DFT results

| compound | system | method | remark | energy of the activated complex (ref. charge-neutral passivated site alone and free H2) [eV] |
|---|---|---|---|---|
| near-interface O dangling bond back-bonded to two Hf for amorphous HfO2 on monolayer WSe2 | 1.2 Å into the amorphous HfO2 from interface 2, total charge 0, reaction: O-H + H′2 → O-H′ + HH′ | r2SCAN+rVV10 | one path at one site in one model; an end point may not be fully relaxed; more than one step, with one saddle converged; not checked against measurements | 1.24 |